Calculated properties

1. As3 B4 P1 (P-43m, cubic): B1WC computed energy band gap 1.93 eV
2. Ba2 Cu4 S5 Se1 Sn2 Te2 (P1, triclinic): HSE06 computed energy band gap 1.54 eV
3. C12H8N2O4 (P-1, triclinic): DD-RSH-CAM computed energy band gap 4.60 eV
4. Ca4 O10 Ti3 (I4/mmm, tetragonal): HSE06 computed energy band gap 3.37 eV